First-principles data

HSE06 on r²SCAN geometries predicts that a Zn atom (bonded to 4 O; 3.62 Å from the defect) at an O vacancy holding one H (charge -1; as H on metal; the missing O was bonded to 1 In, 1 Ga and 1 Zn; nearest metals Ga at 1.8 Å, Zn at 1.9 Å, Zn at 2.5 Å, In at 2.7 Å and Ga at 3.6 Å) in amorphous In-Ga-Zn-O (In:Ga:Zn = 2:1:2) (remark: such values missed their lab check; a learned potential made the glass; it may ionize in a larger cell; metals trap two of the electrons, and in HSE06 such forms are almost never as stable as charge +1) has a C_Q(⁶⁷Zn) of 20.3 MHz.
DFT-HSE06 gives a pair made of an In dopant on a Hf site and a S dopant on an O site in m-hafnia (in its lowest form at each charge) (remark: not checked against measurements) a formation energy relative to the unstrained crystal at -1.5% hydrostatic volume strain, charge +1, Fermi energy at the valence band edge of 179 meV, a formation energy relative to the unstrained crystal at +1.5% hydrostatic volume strain, charge +1, Fermi energy at the valence band edge of -192 meV, a strain-induced shift in formation energy under -2% in-plane biaxial strain on (001), q = +1, E_F = E_VBM of 418 meV, a strain-induced shift in formation energy under +2% in-plane biaxial strain on (001), q = +1, E_F = E_VBM of -450 meV, a ΔE^f (q = +1, E_F = E_v, σ ∥ [100], ε = -1%) of 51 meV and a ΔE^f (q = +1, E_F = E_v, σ ∥ [100], ε = +1%) of -54 meV.
PBEsol ΔSCF on r²SCAN+rVV10 geometries gives an F atom (in F5Mo; bonded to Mo; F-Mo 1.83 Å) of reacted MoF6 (split into F5MoO (with O from the slab, on Zn) and F (on Zn)) on bare (10-10) facet of hexagonal wurtzite ZnO (coverage 0.75 per nm²) (remark: its lab check passed, but had no case like this; other products may be lower; less sure, as electrons probably drifted into a level that the hole pulls down) a BE(F 1s) relative to E_vac of the surface prior to adsorption (single-line experimental calibration) of 690.90 eV.
DFT-r2SCAN predicts that an O atom (bonded to 3 In and 1 Ga at 1.86 to 2.38 Å) in amorphous In-Ga-O with In:Ga = 2:1 (defect-free, quenched sample 8) (remark: such values missed their lab check; a learned potential made the glass; the sign means little, as η is near 1) has a nuclear quadrupole coupling constant C_Q of ¹⁷O of 2.24 MHz and an electric field gradient asymmetry parameter of 0.99.